Simulation summary

Compound; Symmetry; Case; observed; Functional; Remark; Formation energy [eV/atom]
monoclinic ordered Al0.5Ga0.5As0.5Sb0.5; No. 6; superlattice with 3/3 periodicity; -; DFT (LDA); -; -0.21
PbHgTe2; -; 2D form; -; rev-vdW-DF2; -; 0.02
orthorhombic MnCrNi2As2; No. 25; superlattice with 1/1 periodicity; -; DFT-PBEsol; -; -0.18
orthorhombic SnPbSi4Ge6; No. 25; superlattice with 2/2 periodicity; -; optB86b-vdW; doubtful: it includes the strain energy of another functional's geometry; 0.12
orthorhombic ordered Ti3Al0.5In0.5C; No. 51; superlattice with 2/2 periodicity; -; DFT-PBEsol; -; -0.63
Cd2MgZnS2Se2; P3m1; 1 + 1 superlattice; -; DFT-PBEsol; -; -0.79
rhombohedral lanthanum aluminium oxide; No. 167; -; formation enthalpy -1801.6 kJ/mol (perovskite, 298 K); BLYP; -; -3.49
orthorhombic Ti2Cr2CN3; No. 35; superlattice with 2/2 periodicity; -; revTPSS; doubtful: it includes the strain energy of another functional's geometry; -0.99
monoclinic Na6ZnSn2; No. 12; -; -; SevenNet-l3i5 (machine-learned potential); -; -0.19
monoclinic ordered Al0.5Ga0.5P0.5Sb0.5; No. 6; superlattice with 1/1 periodicity; -; PW91; doubtful: it includes the strain energy of another functional's geometry; -0.29
Zn2TeSe; P3m1; -; -; r2SCAN+D3(BJ); doubtful: it includes the strain energy of another functional's geometry; -0.65
trigonal ordered Zr0.5Ti0.5SeS; No. 164; superlattice with 2/2 periodicity; -; r2SCAN+rVV10; doubtful: it includes the strain energy of another functional's geometry; -1.57
Cu3Au-type Ni3Pt; -; -; -; DFT-PBE; -; -0.07
trigonal PdNiSTe; No. 156; -; -; DFT-PBEsol; -; -0.21
monoclinic ordered Hf0.5Zr0.5O2; No. 7; -; -; DFT-PBEsol; doubtful: it includes the strain energy of another functional's geometry; -3.62
ordered In0.5Ga0.5Te; -; 2D form; -; PBE+D3; doubtful: it includes the strain energy of another functional's geometry; -0.28
GeC; -; sheet; -; revTPSS; doubtful: it includes the strain energy of another functional's geometry; 0.74
trigonal Cd2AsCl; No. 156; -; -; DFT-PBE; -; -0.41
trigonal Hf2ZrCB2; No. 156; -; -; WC; doubtful: it includes the strain energy of another functional's geometry; -0.61
monoclinic Ga4PAsBiSb; No. 8; superlattice with 2/2 periodicity; -; DFT (LDA); doubtful: it includes the strain energy of another functional's geometry; -0.11
In2TeSe; -; sheet; -; PBE+D3(BJ); -; -0.29
platinum(IV) selenide; -; 2D form; -; PET-OMAD-S (machine-learned potential); doubtful: it includes the strain energy of another functional's geometry; -0.37
orthorhombic ZrTi2VSi4; No. 47; -; -; DFT-PBEsol; -; -0.53
Ta2W2GeSi7; Imm2; 1 + 1 superlattice; -; MS2; doubtful: it includes the strain energy of another functional's geometry; -0.22